First-principles data

DFT (r2SCAN) predicts that monoclinic Ti<sub>3</sub>Cu<sub>2</sub>O<sub>8</sub> [C2/m, #12] has an average Bader volume of Cu of 9.9 Å^3, an average Bader volume of Ti of 6.8 Å^3 and an average Bader volume of O of 12.6 Å^3.

DFT (r2SCAN) predicts that Na2Pd(NO3)4 [P21/c] has a B/G of 2.22, a longitudinal wave speed c<sub>L</sub> of 3.77 km/s, a transverse speed of sound of 2.00 km/s, an average sound velocity of 2.24 km/s, a Θ<sub>D</sub> of 283 K and a theoretical minimum κ<sub>L</sub> of 0.78 W/(m·K).

DFT (r2SCAN) predicts that trigonal Ti<sub>3</sub>O [P-31c, #163] has a ħω_p (intraband, unscreened) of 1.49 eV, a lowest principal unscreened plasma frequency of 1.16 eV, a lowest plasmon energy of 9.67 eV, a solar absorptance α<sub>s</sub> (opaque) of 43 %, a light transmittance τ<sub>v</sub> of a 10 nm layer of 21 % and a width of the hyperbolic region of 0.00 eV.

r²SCAN+rVV10 predicts that orthorhombic dicesium zinc tetraiodide [Pnma, #62] has an elastic stiffness constant C<sub>44</sub> of 3.4 GPa, an elastic stiffness constant C<sub>55</sub> of 4.5 GPa and an elastic stiffness constant C<sub>66</sub> of 3.8 GPa.

DFT (r2SCAN) predicts that orthorhombic Rh<sub>2</sub>NiW [Pmmn, #59] has a heat of formation of -0.23 eV per atom.

hybrid DFT (HSE06) predicts that rhombohedral ScYCS [R3m, #160] has a computed E<sub>g</sub> (direct) of 0.97 eV, a computed band gap with SOC of 0.36 eV and a computed direct band gap with SOC of 0.96 eV.

DFT (r2SCAN) predicts that rhombohedral Zn<sub>15</sub>Ru<sub>2</sub>La<sub>2</sub> [R-3m, #166] has a nearest-neighbour spacing d(Zn–Zn) of 2.54 angstrom, a nearest-neighbour spacing d(Ru–Ru) of 2.58 angstrom and a distance between the nearest lanthanum and ruthenium atoms of 3.08 angstrom.

DFT (r2SCAN) predicts that orthorhombic Ga<sub>6</sub>Fe<sub>6</sub>Tb [Immm, #71] has an average Bader volume of Tb of 15.8 Å^3, an average Bader volume of Fe of 12.8 Å^3 and an average Bader volume of Ga of 15.4 Å^3.

DFT (r2SCAN) gives tetragonal AuIrSr<sub>2</sub>C [P4/mmm, #123] a N_4d(E<sub>F</sub>) of Sr in states/(eV·Sr atom) of 0.38, a N_5d(E<sub>F</sub>) of Ir in states/(eV·Ir atom) of 0.30, a N_5d(E<sub>F</sub>) of Au in states/(eV·Au atom) of 0.025 and a N_2p(E<sub>F</sub>) of C in states/(eV·C atom) of 0.24.

DFT (r2SCAN) gives tetragonal AuNiMg<sub>2</sub> [P4/mmm, #123] a N_3d(E<sub>F</sub>) of Ni in states/(eV·Ni atom) of 0.71 and a N_5d(E<sub>F</sub>) of Au in states/(eV·Au atom) of 0.065.

r²SCAN+U gives BaSr4Fe5O15 [P4/mmm] a Ba 5p electron count per atom (filled states) of 5.9, an occupied Ba 5p band centre relative to E<sub>F</sub> of -10.16 eV, a Fe 3d electron count per atom (filled states) of 5.6, an occupied Fe 3d band centre relative to E<sub>F</sub> of -6.03 eV, an O 2p electron count per atom (filled states) of 5.1 and an occupied O 2p band centre relative to E<sub>F</sub> of -2.51 eV.

r²SCAN+rVV10 predicts that monoclinic RhBa<sub>6</sub>I<sub>3</sub>Br<sub>2</sub> [C2/m, #12] has a N_5d(E<sub>F</sub>) of Ba in states/(eV·Ba atom) of 0.38, a N_4d(E<sub>F</sub>) of Rh in states/(eV·Rh atom) of 0.23, a N_5p(E<sub>F</sub>) of I in states/(eV·I atom) of 0.022 and a N_4p(E<sub>F</sub>) of Br in states/(eV·Br atom) of 0.022.